DFT results

Task: estimate the r²SCAN+rVV10 result for cobalt(II) sulfide [P4/nmm, no. 129] (remark: the magnetic order is undecided).
Answer: site magnetic moment (max.) 0.54 μ_B, magnetic polarization J 0.20 T, abs(P(E_F)) 40 % and ferromagnetic stabilization energy relative to the lowest competing magnetic order 0.0 meV per magnetic atom

Task: estimate the r²SCAN+rVV10 result for Mn2Sb4Zn3 [P3m1, no. 156].
Answer: mean atomic volume 22 Å3/atom

Task: estimate the r²SCAN+U result for InIrO5Ti [P3m1, no. 156].
Answer: theoretical density 7.66 g/cm^3, E_hull (compound itself excluded from the hull) 282 meV/atom and D(E_F) 0.29 per eV per atom

Task: estimate the DFT (r2SCAN) result for Sr2Fe3PoO6 [I-42m].
Answer: theoretical bandgap 1.4 eV

Task: estimate the r²SCAN+U result for Cr2NbO6 [P63/mcm, no. 193].
Answer: theoretical bandgap 0.3 eV

Task: estimate the derived from diffusion Monte Carlo on cohesion (with LDA's fixed nodes) and from the RPA on formation and cohesion (on r²SCAN's orbitals) result for B6S [R-3m, no. 166].
Answer: RPA underbinding in the cohesive energy 0.39 eV per atom

Task: estimate the DFT (r2SCAN) result for B2Be3Sc [P6/mmm, no. 191] (no spin).
Answer: theoretical bandgap 0.0 eV

Task: estimate the r²SCAN+rVV10 result for the (13-3) lithium tetraiodogallate surface [P21/c, no. 14] (remark: perhaps lowered by a distortion).
Answer: surface energy σ 0.1 J/m2

Task: estimate the DFT (PBEsol) result for CFeY [P42/mmc, no. 131].
Answer: shear elastic modulus 69 GPa and E 177 GPa

Q: What does DFT (r2SCAN) give for the (001) B2Fe2MnPt surface [I41md, no. 109]?
A: The surface energy σ is 2.1 J/m2.

Q: What does r²SCAN+rVV10 give for Au2SiTe5W [P-1, no. 2]?
A: The theoretical density is 8.43 g/cm^3, the E_hull (compound itself excluded from the hull) is 96 meV/atom, the E_coh per atom is 3.73 eV per atom and the D(E_F) is 0.19 per eV per atom.

Q: What does DFT (r2SCAN) give for the (102) C6CaFe3La2 surface [Amm2, no. 38]?
A: The surface energy σ is 1.3 J/m2.